First-principles data

With r2SCAN, we obtain for a pair made of an O interstitial and a vacant Al site in Al3Nb (I4/mmm, no. 139) (empty 2b Al site, TiAl3-type (D0_22) structure) (remark: not checked against measurements) a ΔEf relative to the most stable O site (Al-rich limit set by E_f = 0 for a native defect) of 4.04 eV, a ΔEf relative to the most stable O site (Nb-rich limit set by E_f = 0 for a native defect) of 0.99 eV and a formation energy relative to the most stable O site, at the midpoint of the chemical potential range of 1.85 eV.
With RPBE//rev-vdW-DF2, we obtain for MoF6* → MoF5* + F* on Mo(110) precovered with 10.7 CO/nm² (lateral cell area: 1.12 nm²) (remark: any barrier to entering the layer is left out) a transition-state energy relative to the gas-phase reactant of 2.43 eV.
With LAK on r2SCAN geometries, we obtain for an O atom (bonded to 3 Ga; 3.27 Å from the defect) at an O vacancy holding one H (charge -1; as H on metal; the missing O was bonded to 3 Ga; nearest metals Ga at 1.9 Å, Ga at 2.0 Å, Ga at 2.5 Å, Ga at 2.9 Å and Zn at 3.0 Å) in amorphous gallium zinc oxide with an atomic Ga:Zn ratio of 5:1 (remark: such values missed their lab check; a learned potential made the glass; metals trap two of the electrons; includes a lasting rearrangement of the glass; the sign means little, as η is near 1) an electric quadrupole coupling constant C_Q of the O-17 nucleus of 3.50 MHz.
With HSE06 on r2SCAN geometries, we obtain for an In atom (bonded to 5 O and 1 H; to 6 O without the defect; 1.80 Å from the defect) at interstitial H (charge -1; as H on metal; nearest metals Zn at 1.7 Å, In at 1.8 Å, Ga at 2.8 Å, In at 3.3 Å and In at 3.4 Å) in amorphous indium gallium zinc oxide with an atomic ratio of In:Ga:Zn = 4:1:1 (remark: such values missed their lab check, which had only other elements; a learned potential made the glass; usually not the lowest form at this charge) a QCC C_Q for In-115 of -309 MHz.
Calculations on one impact of a neutral 35 eV Ar atom on monolayer WSe2 (normal incidence, on a line 0.51 Å from Se at the top and 1.48 Å from W 1.7 Å below the top, slab at 0 K, depth measured down from the highest host atom, negative above it) with r2SCAN molecular dynamics (remark: one trajectory, not a mean) yield a kinetic energy of the projectile at t = 45.1 fs of 7.34 eV, a kinetic energy of the projectile at t = 55.9 fs of 8.06 eV, a kinetic energy of the projectile at t = 66.1 fs of 9.04 eV, a kinetic energy of the projectile at t = 75.8 fs of 9.31 eV and a kinetic energy of the projectile at t = 85.5 fs of 9.34 eV.
With optB88-vdW//rev-vdW-DF2, we obtain for the step CH3OH* + O* → CH3O* + OH* on Ru(10-15) with a preadsorbed O coverage of 8.9 nm⁻² (lateral cell area: 1.35 nm²) (remark: not checked against measurements; the layer rearranges into a higher form than its reference, and a lower one may exist; the search may have missed a lower arrangement of the layer) a ΔrE for separately adsorbed species of -0.31 eV.
Calculations on the band of the bend of OH bonded to Ga and In (the higher in wavenumber of 2 such; one mode per cell) at the reacting site after the step O-SiH3* + H2O → O-SiH2(OH)* + H2 (earlier: SiH3(NiPr2) binds at O-H and loses NiPr2 as HNiPr2) on amorphous InGaZnO4 with 6.9 OH per nm² (1.2 nm² cell) with rev-vdW-DF2 (remark: not checked against measurements; one small patch, and a learned potential made the glass; the product may have lower forms) yield an integrated IR absorption intensity per cell, polarised along the surface normal of 5.0 km/mol.
Calculations on wurtzite GaN alloyed with Sr and Hf at 8.33% and 8.33% of the cation sites, respectively (zero stress, one Ga40Sr4Hf4N48 special quasirandom structure (SQS)) with r2SCAN (remark: the same calculation in r2SCAN+rVV10 missed its lab check) yield an ε∞ perpendicular to c of 5.75 and a high-frequency dielectric constant parallel to the c axis of 5.94.
With r2SCAN, we obtain for Pd2Si (P-62m, no. 189) (Fe2P-type phase, under pure shear stress on (11-20) along [0001]) a volume strain εV under 14% applied shear strain of 1.6 %, a volume strain εV under 15.1% applied shear strain of 1.9 %, a volume strain εV under 15.8% applied shear strain of 2.0 %, a volume strain εV under 16.2% applied shear strain of 2.2 %, a volume strain εV under 16.6% applied shear strain of 2.5 % and a volume strain εV under 17.5% applied shear strain of 2.7 %.
With rev-vdW-DF2, we obtain for gaseous Al(C13H25N2)(Me)2 (C13H25N2 has SMILES CC(=CC(C)=NC(C)(C)C)[N-]C(C)(C)C) (from the crystal with space group Fdd2, 2 formula units per primitive cell) a total dipole moment μ_tot of 2.72 D, a mean Al-N bond length of 1.958 Å and a mean Al-C bond length of 1.999 Å.
With r2SCAN on HSE06 geometries, we obtain for an Ag atom occupying a Ga lattice site in zinc-blende AsGa (F-43m, no. 216) (charge -1, spin 1/2, about C1 symmetry, nucleus: As with 4 Ga at 2.46 to 2.47 Å, 3.96 Å from the atom with the most spin) (remark: sensitive to the k-mesh) an atomic spin population (Voronoi partitioning) of 0.041 electrons.
Calculations on dissolved Ni in VN (P-6m2) (rich limits set by the pure elements or spontaneous vacancies, ignoring other compounds) with PBEsol on r2SCAN geometries (remark: not checked against measurements) yield an activation energy for interstitial diffusion at equilibrium under V-rich conditions, referenced to the most stable site of 6.57 eV and an activation energy for interstitial diffusion at equilibrium under N-rich conditions, referenced to the most stable site of 9.33 eV.